A (11-20) slab of YTaC2 (R-3m, #166) (4.9 Å thick) was studied in RPBE (remark: doubtful: it includes the strain energy of another functional's geometry), where its surface formation energy equals 2.43 J m-2. Within PBE+D3, a (11-20) slab of Na3Li3Sb2 (P3m1, #156) (5.1 Å thick) (remark: doubtful: it includes the strain energy of another functional's geometry) is found to have a surface formation energy of 0.40 J m-2. A (100) slab of rutile-type ZrO2 (P42/mnm, #136) (12.3 Å thick) was studied in rigid-ion Morse (force field), where its surface formation energy equals 2.52 J m-2. Experimentally, ZrO2 (monoclinic, P21/c) has a mean surface energy of 2.9 J/m² (surface enthalpy, hydrated surface, averaged over facets, calorimetry on nanoparticles). Within SevenNet-l3i5 (machine-learned potential), a (001) slab of Ta2C (Pbcn, #60) (8.1 Å thick) is found to have a surface formation energy of 2.71 J m-2. A (0001) slab of layered hexagonal AlN (P63/mmc, #194) (12.6 Å thick) was studied in PET-OMat-S (machine-learned potential), where its surface formation energy equals 0.75 J m-2. A (11-20) slab of CrFeSeTe (P3m1, #156) (7.7 Å thick) was studied in PBEsol, where its surface formation energy equals 0.75 J m-2. Within PET-OMat-S (machine-learned potential), the (100) surface of LuCoMnSi2 (I-4m2) (3.9 Å film) is found to have a surface formation energy of 1.83 J m-2. A (0001) slab of hexagonal NbSi2 (6.6 Å thick) was studied in r2SCAN (remark: doubtful: it includes the strain energy of another functional's geometry), where its surface formation energy equals 2.35 J m-2.